DFT results

PBEsol gives F6NiRh (#148) a net moment of 0.4 μB per atom. AM05 predicts that a neutral S vacancy (site 2 of 2) in Cd5S2Se3 (Cm) (30-atom cell, from the pure elements) (remark: doubtful: it includes the strain energy of another functional's geometry) has a defect formation energy of 2.8 eV.